Within r2SCAN, Ca6C32F7 (R3) is found to have a shear modulus μ of 66 GPa and a modulus of elasticity of 163 GPa. triclinic LiB22N22 (P-1) was studied in r2SCAN+rVV10, where its shear modulus μ equals 96 GPa and its modulus of elasticity equals 235 GPa. Within r2SCAN+rVV10, rhombohedral Mg3AcSb3 (R-3) is found to have a shear modulus μ of 26 GPa and a modulus of elasticity of 65 GPa. triclinic MgCs7Te5F23 (P-1) was studied in r2SCAN+rVV10, where its shear modulus μ equals 8 GPa and its modulus of elasticity equals 21 GPa. Within r2SCAN+rVV10, orthorhombic VCs2SbSeS4 (Pnma) is found to have a shear modulus μ of 5 GPa and a modulus of elasticity of 13 GPa. tetragonal BeFe4SbAs (P4/mbm) was studied in r2SCAN, where its shear modulus μ equals 63 GPa and its modulus of elasticity equals 158 GPa. monoclinic Nb2Ca4O9 (P21/c) was studied in r2SCAN, where its shear modulus μ equals 71 GPa and its modulus of elasticity equals 181 GPa. Within r2SCAN, rhombohedral GaIn3O6 (R3) is found to have a shear modulus μ of 75 GPa and a modulus of elasticity of 197 GPa. Within r2SCAN+rVV10, hexagonal AuKTe (P63/mmc) is found to have a shear modulus μ of 18 GPa and a modulus of elasticity of 46 GPa. Within r2SCAN, monoclinic Tm3NdS6 (P21/m) is found to have a shear modulus μ of 39 GPa and a modulus of elasticity of 102 GPa. rhombohedral Ni2SiP3 (R-3) was studied in LDA, where its shear modulus μ equals 43 GPa and its modulus of elasticity equals 118 GPa. Within r2SCAN+rVV10, triclinic Sn6GaCd6Ag14GdTe14Se14 (P1) is found to have a shear modulus μ of 12 GPa and a modulus of elasticity of 34 GPa.